Computed values

Calculations on the reaction H* + H* → H2(g) (recombinative desorption) at two neighbouring top atoms (Ge-H and Ge-H) on hydrogen-terminated Si(111) surface (1.15 nm² supercell) with HSE06-D3(BJ)//r2SCAN+rVV10 (remark: not checked against measurements) yield a reaction energy (to the separated products) of 1.82 eV, a reaction energy (to the adsorbed products, before desorption) of 1.75 eV and a desorption energy of the gaseous product of 0.07 eV.
Calculations on the gas-phase ligand-exchange reaction TaBr5 + AlCl3 → TaBr4Cl + AlBrCl2 with ωB97X-D3(BJ) yield a Ta-Br distance (reacting bond in the first reactant) of 2.46 Å, a Ta-Br Mayer bond order (reacting bond in the first reactant) of 1.15, a Hirshfeld charge on the Ta in the first reactant of 0.48 e, a Al-Cl distance (reacting bond in the second reactant) of 2.07 Å, a Al-Cl Mayer bond order (reacting bond in the second reactant) of 1.27 and a Hirshfeld charge on the Al in the second reactant of 0.54 e.
With optB88-vdW//rev-vdW-DF2, we obtain for loss of one H from SiH2OC(CH3)(CHC(CH3)(O))* to form SiHOC(CH3)(CHC(CH3)(O))* and H* on rhodium (211) (remark: not checked against measurements; a bond is so stretched that an adsorbate may be little more than its pieces) a reaction energy (each species adsorbed separately) of -0.57 eV.
With PBE0-D3(BJ)/SMD//B3LYP-D4, we obtain for HF2⁻-mediated Ge–O bond scission in the GeO2 model cluster Ge(OH)2F-OGe(OH)3 in water (3 additional explicit water molecules, 1 M etchant, associative mechanism) (remark: this method missed its lab check; in ωB97M-V/SMD it lies below a neighboring minimum, so is no barrier from that side) a Gibbs energy of the third transition state relative to the separated reactants (H transfer, 25 °C) of -9.7 kJ/mol.